First-principles data

| formula | space group | case | functional | remark | result |
|---|---|---|---|---|---|
| heavily Ge-doped InN (P6₃mc) at a doping level of 8.9×10²⁰ cm⁻³ (2.78% of In replaced) | - | neutral dopants in a periodic supercell, undoped r2SCAN lattice parameters, without SOC | LAK on r²SCAN geometries | the same calculation in HSE06 missed its lab check | theoretical carrier-induced bandgap shift at matched electron density (undoped host, uniform neutralising background) -0.018 eV; optical bandgap increase of the undoped host with as many excess electrons in a homogeneous neutralizing background 1.662 eV; optical mass of the pristine host at the same free-electron density with compensating jellium 0.413 m₀; unscreened plasma energy ħω_p of the undoped host at the same electron density in jellium 1.72 eV |
| hexagonal lanthanum oxide | P-3m1, #164 | vanadium replacing La, charge 0, spin 1, about C3v symmetry, nucleus: O with 1 V at 1.97 Å and 3 La at 2.36 Å, 1.97 Å from the atom with the most spin | DD-PBE0 on HSE06 geometries | - | isotropic ¹⁷O hyperfine constant A_iso 0.85 MHz; ¹⁷O anisotropic hfi parameter (A∥ − a)/2 2.75 MHz; ¹⁷O NQCC -2.45 MHz; site spin magnetisation (Voronoi-cell integration) 0.052 electrons |
| aqueous conversion of [BaF(H2O)7]⁺ (distorted dodecahedral, singlet) to [BaF(H2O)6]⁺ (pentagonal bipyramidal, singlet) | - | balanced with H2O(l) | LC-ωPBE-D3(BJ)/SMD//B3LYP-D4 with no outer waters | not checked against measurements | standard Gibbs energy difference (products − reactants) at 25 °C -11.1 kJ/mol |
| amorphous oxide with a metal composition of In:Ga:Zn = 4:2:3 | - | O atom (neighbours Ga at 1.85 Å (which has 4 O), In at 2.14 Å (6 O), In at 2.26 Å (6 O); 2.76 Å from the defect) at an O vacancy with one H 2.8 Å away (charge 0; as H on metal; the missing O was bonded to 2 In and 1 Ga; the metals nearest to the vacant site are Ga at 1.8 Å, Ga at 2.3 Å, In at 2.4 Å, Zn at 2.5 Å and In at 2.9 Å) | r2SCAN meta-GGA | a learned potential made the glass; it may ionize in a larger cell; this form is never the stable one in HSE06 | s-projected atomic spin population (PAW sphere) 0.004 electrons; α minus β p-electron population in the atom's PAW sphere 0.032 electrons |
| clean GaP(110) | - | etch step (*Br)2(*PH)GaBr → the surface without it + GaBr3(g) (GaBr3 leaving; once the site has reacted with 3 HBr), surface unit cell of 1.25 nm² | HSE06-D3(BJ)//r²SCAN+rVV10 | not checked against measurements | net reaction energy after product desorption 1.84 eV |
| p(2×2) asymmetric-dimer reconstruction of clean Ge(100) | - | C atom (in C2H6N; bonded to 3 H and N; one of 2 alike) of the adsorbed product of the step Hf(NMe2)4 → Hf(NMe2)3* + NMe2*, θ = 0.78 nm⁻² | r²SCAN ΔSCF on r²SCAN+rVV10 geometries | not checked against measurements; the product may have lower forms | core-level shift of C 1s, referenced to C bonded to 3 H and N in isolated Hf(NMe2)4, mean of 8 such atoms -0.89 eV; initial-state part of the C 1s shift relative to C bonded to 3 H and N in gaseous Hf(NMe2)4, a mean over 8 such atoms 0.81 eV; final-state (screening) contribution to the C 1s core-level shift relative to C bonded to 3 H and N in gaseous Hf(NMe2)4, a mean over 8 such atoms -1.70 eV |
| α-alumina | - | W interstitial (W_{i}), spin-polarized, total moment 1 μB at charge state -1 and 0 μB at charge state -2 | HSE06 hybrid DFT | one charge is never the lowest (negative U) | ΔQ in the one-dimensional configuration coordinate diagram (-1/-2) 1.28 amu^½ Å; largest atomic displacement between the -1 and -2 charge states 0.09 angstrom |
| amorphous Ga-Zn-O with Ga:Zn = 1:1 | - | O atom (bonded to 1 Ga and 3 Zn; to 1 Ga and 2 Zn without the defect; 3.88 Å from the defect) at an O vacancy holding one H (charge -1; as H on metal; the missing O was bonded to 2 Ga and 1 Zn; nearest metals Ga at 1.7 Å, Ga at 2.0 Å, Zn at 2.2 Å, Ga at 3.6 Å and Ga at 3.6 Å) | r2SCAN meta-GGA | such values missed their lab check; a learned potential made the glass; metals trap two of the electrons | ¹⁷O C_Q 2.67 MHz; ηQ 0.22 |
| initially bare 4H-SiC(11-20), after adsorbing 29.8 F per nm² | - | 1.07 nm² cell | r²SCAN+rVV10 | a rebuilt layer, which a real surface needn't reach; from a provisional projection | avg. ICOHP (Si–C back bonds, intact), before modification, surface Si binding 1 added F -7.02 eV; mean ICOHP of the intact Si–C back bonds after modification, for surface Si bonded to 1 added F -7.31 eV |
| bare monoclinic HfO2(001) | - | surface Hf atom (bonded to 5 O and H, and to C of the adsorbate; 0.8 Å below the adsorbate-free surface's top heavy atom) beside intact adsorbed GaEt3, coverage 0.95 per nm² | r²SCAN on r²SCAN+rVV10 geometries | the surface is metastable, as it has a lower form | initial-state Bader charge of Hf (no core hole) 2.57 e; Bader charge on core-ionised Hf, counting the hole's positive charge 2.63 e |
| interstitial Rh atom in low-density a-SiO2 | - | q = +1, cell-to-cell mean | HSE06 on r²SCAN geometries | not checked against measurements; the glass is a bond-switching model | barrier to diffuse 10 Å from its lowest-energy site 0.50 eV |
| homogeneous gas-phase protolytic reaction between SiF4 and H2O2 producing SiF3OOH and HF | - | - | PBE0-D3(BJ)//ωB97X-D3(BJ) | the same calculation in ωB97M-V missed its lab check on activation energies | Δ‡H at 298 K (singlet PES, referenced to separated reactants) 108.2 kJ/mol |
| cubic boron nitride | - | Rh replacing B (RhB) | r²SCAN with HSE06 band edges | less sure for a partly filled d or f shell; an unsure finite-size correction; the host's gap may be too narrow | (+2/+1) CTL above the VBM 1.45 eV; (+2/+1) CTL below the CBM 4.34 eV |
| homogeneous gas reaction SiH3N(CH3)2 + GeH2 → CH3N(CH3)SiH2GeH3 (bond insertion) | - | - | ωB97X-D3(BJ) | - | ΔS_rxn at 298 K and 1 bar -154.6 J/(mol K); zero-point energy correction to the reaction enthalpy 12.3 kJ/mol |
| amorphous oxide with a metal composition of In:Ga:Zn = 2:1:2 | - | O atom (bonded to 1 Ga and 2 Zn at 1.84 to 1.99 Å), no defects, quench #6 | LAK on r²SCAN geometries | such values missed their lab check; a learned potential made the glass | ¹⁷O C_Q 3.45 MHz |
| zinc-blende gallium arsenide | - | Cr hopping between interstitial positions, path: the lowest for long-range travel, charge +1 | r2SCAN meta-GGA | this method missed its lab check | minimum eigenvalue of ΔPij = Pij(saddle) − ⟨Pij(ground state)⟩, averaged over orientations, P being the elastic dipole tensor (positive for expansion) 0.5 eV; middle principal value of the elastic dipole difference between the transition state and the orientational average of the ground state, positive for expansion 3.5 eV; max. principal value of the migration dipole tensor, transition state minus orientational average of the ground state (> 0 for expansion) 3.5 eV |
| hafnon (hafnium silicate) | - | F–Y complex (FO–YHf), charge -1, spin 1/2, about Cs symmetry, nucleus: Hf with 7 O at 2.10 to 2.23 Å and 1 F at 2.34 Å, 3.3 Å from the atom with the most spin | r²SCAN on HSE06 geometries | this charge is never the stable one; the isotropic part lacks core polarization | Hf-177 isotropic HFCC 12.3 MHz; dipolar ¹⁷⁷Hf hyperfine coupling constant T (A∥ = a_iso + 2T) 1.10 MHz |
| near-interfacial V_O defect with one S atom added, a-Al2O3 on a-InGaZnO4 | - | 0.2 Å from interface 1 on the amorphous InGaZnO4 side | HSE06 hybrid DFT | one site in one model; a lower structure may be missing; the passivant doesn't stay bonded at the defect; includes a wider rearrangement of the stack; an unsure charge correction; its depth differs with its charge; not checked against measurements | energy released on binding a free S atom, with the Fermi level at the valence-band maximum of amorphous InGaZnO4 10.67 eV; E_bind of S (isolated-atom reference, positive = stable against loss of the atom), EF at mid-gap of amorphous InGaZnO4 5.42 eV |
| a-Al2O3/β-Ga2O3(-201) | - | O atom (bonded to 4 Ga at 1.90 to 2.19 Å; 4.8 Å from the defect's centre; 3.5 Å into the β-Ga2O3 from the interface) at an O vacancy (charge +2; 3.1 Å into the β-Ga2O3 from the interface) in a stack | r²SCAN ΔSCF on HSE06 geometries | atoms' shifts narrowly missed their lab check; one small model of the interface; the glass has partly ordered | ΔEB(O 1s) relative to the same atom in the defect-free system 0.58 eV |
| amorphous In-Ga-O with In:Ga = 2:1 | - | O atom (bonded to 1 In and 2 Ga; 2.95 Å from the defect) at an O vacancy holding two H (charge +2; as one H on metal and a hydroxyl; the missing O was bonded to 1 In and 2 Ga; nearest metals Ga at 1.8 Å, Ga at 2.0 Å, In at 2.6 Å, In at 3.3 Å and In at 3.3 Å) | HSE06 on r²SCAN geometries | such values missed their lab check; a learned potential made the glass; includes a lasting rearrangement of the glass | ¹⁷O C_Q 5.32 MHz |
| wurtzite gallium nitride | - | In–Mg complex (InGa–MgGa), charge 0, spin 1/2, about C1 symmetry, nucleus: In with 4 N at 2.07 to 2.13 Å, part of the defect, 4.6 Å from the atom with the most spin | r²SCAN on HSE06 geometries | may not be the lowest state of this charge; the cell is far too small for this state; sensitive to the k-mesh; the isotropic part lacks core polarization | ¹¹⁵In isotropic hyperfine constant -45.2 MHz; ¹¹⁵In anisotropic HF coupling A_aniso (A∥ = A_iso + 2A_aniso) 2.37 MHz |
| amorphous oxide with a metal composition of In:Ga:Zn = 1:4:1 | - | O atom (bonded to 2 Ga and 1 Zn; 2.96 Å from the defect) at an O vacancy holding one H (charge -1; as H on metal; the missing O was bonded to 2 Ga and 1 Zn; nearest metals Zn at 1.6 Å, Ga at 1.7 Å, Ga at 1.9 Å, Ga at 3.2 Å and Ga at 3.2 Å) | HSE06 on r²SCAN geometries | such values missed their lab check; a learned potential made the glass; metals trap two of the electrons, and in HSE06 such forms are almost never as stable as charge +1 | ¹⁷O C_Q 5.04 MHz |
| amorphous In-Zn oxide (In:Zn = 1:3) | - | O atom (bonded to 4 Zn; 2.81 Å from the defect) at interstitial H (charge -1; as H on metal; nearest metals Zn at 1.6 Å, Zn at 1.7 Å, Zn at 2.8 Å, Zn at 3.1 Å and Zn at 3.2 Å) | HSE06 on r²SCAN geometries | such values missed their lab check; a learned potential made the glass; usually not the lowest form at this charge; includes a lasting rearrangement of the glass | ¹⁷O C_Q -1.90 MHz |
| amorphous oxide with a metal composition of In:Ga:Zn = 3:1:1 | - | In atom (bonded to 6 O; 3.11 Å from the defect) at interstitial H (charge -1; as a hydroxyl; nearest metals Ga at 2.5 Å, In at 2.6 Å, In at 2.6 Å, Ga at 2.6 Å and In at 3.1 Å) | r2SCAN meta-GGA | not checked against measurements; a learned potential made the glass; metals trap two of the electrons, and in HSE06 such forms are almost never as stable as charge +1; without the cell's charged background, about 0.2 eV higher per unit of positive charge; with the core hole its sign may differ | initial-state contribution to the In 1s binding energy shift from the average over In atoms in the defect-free film 0.14 eV; defect-induced initial-state shift in the In 1s binding energy of the same atom 0.34 eV |
| hydrogen interstitial (H_i) in a-In-Al-Zn-O with In:Al:Zn = 3:1:2 | - | 154-atom supercell, sample 6 | HSE06 (relaxed in HSE06) + transition-state theory with r²SCAN prefactors | a learned potential made the glass; the activation energy is too high, to judge by measurements on In-Ga-Zn oxides | effective activation energy of defect diffusion, charge state +1, 100 to 400 °C 1.01 eV; log10 of the frequency factor D0 for diffusion in cm²/s, charge +1, 100–400 °C -1.9 |
| homogeneous gas-phase protolytic reaction between SiI3OCH3 and HI producing SiI4 and CH3OH | - | - | r²SCAN-D4//ωB97X-D3(BJ) | - | reaction enthalpy ΔHr (298 K) 41.9 kJ/mol |
| amorphous In-Ga-Zn oxide (In:Ga:Zn = 3:1:2) | - | metal with a share of the trapped electrons at an O vacancy holding one H (charge -1; with two electrons trapped on metals) | r2SCAN meta-GGA | such values missed their lab check, which had only other elements; a learned potential made the glass; most sites may ionize in a larger cell; some sites aren't minima in HSE06; some sites include a lasting rearrangement of the glass; most sites are probably less stable than at charge +1 | mean absolute nuclear quadrupole coupling constant C_Q of indium-115 across 28 sites where that atom is indium 260 MHz; smallest absolute ¹¹⁵In quadrupole coupling constant C_Q among 28 sites where the atom is In 78 MHz; largest absolute ¹¹⁵In quadrupole coupling constant C_Q among 28 sites where the atom is In 416 MHz; 1σ width of the distribution of indium-115 quadrupolar coupling (C_Q) magnitudes over 28 In sites 88 MHz; average magnitude of C_Q = e²qQ/h for ¹¹⁵In over the 10 sites with In–O coordination number 3 290 MHz; average magnitude of C_Q = e²qQ/h for ¹¹⁵In over the 6 sites with In–O coordination number 4 248 MHz |
| beta-silicon nitride | P6_3/m, #176 | Mg–H complex (Mg_{Si}–H_{i}), N↑ − N↓ equivalent to 1 μB at q = 0 and 0 μB at q = -1, higher-lying local minimum at q = 0 | HSE06 hybrid DFT | such values missed their lab check | ħΩ (charge 0, 0/-1 configuration coordinate) 54 meV; Franck–Condon relaxation energy in charge state -1 after a vertical transition from charge state 0 0.81 eV; Huang–Rhys factor on the q = -1 potential energy surface, starting from the q = 0 structure 10; ħΩ (charge -1, 0/-1 configuration coordinate) 70 meV; FWHM at 0 K of the luminescence from electron capture by a centre of charge 0 0.64 eV |
| HI on acac-precovered Mo(110) (2.3 acac/nm²) | - | 1.75 nm² cell, acac: acetylacetonate | rev-vdW-DF2 | the layer has a lower arrangement that the search missed | nearest-neighbour I_ads–Mo_surf distance 2.89 angstrom; length of the I–H bond in the adsorbed state 1.71 angstrom |
| Ga-doped antipolar orthorhombic Pbca Hf0.25Zr0.75O2 with 12.5% Ga on the cation sites and 3.12% charge-compensating O vacancies on the O sites | - | stress-free, Zr21Hf7Ga4O62 SQS supercell, one configuration | HSE06 on r²SCAN+rVV10 geometries | not checked against measurements; the polar phase is strongly distorted | energy above the polar orthorhombic phase (Pca2_1) 31.5 meV per formula unit |
| atomic H adsorbed on Al/Ni-terminated NiAl(110) precovered with 1.2 iPr-dad per nm² | - | 1.64 nm² cell, iPr-dad: 1,4-diisopropyl-1,4-diazabutadiene | RPBE//rev-vdW-DF2 | the same calculation in rev-vdW-DF2 missed its lab check on clean surfaces; the clean surface's cell may differ in width | E_ads − E_ads(clean surface), positive if weaker 0.01 eV |
| InGaZnO4 | P2/m | N on O's site next to Zn on Ga's site, with its cations ordered, on the O site with 1 Ga + 3 In neighbours at a mean 2.15 Å, net spin 1 μB at charge +3 and 2 μB at charge +2, in a metastable form at charge +2 | r2SCAN meta-GGA | it has rearranged away from the named sites; an unsure charge correction; such energies were too low in their lab check | vertical absorption energy for exciting an electron from the defect at charge +2 to the conduction band 0.92 eV; vertical photoluminescence energy for hole capture at charge +2 0.87 eV |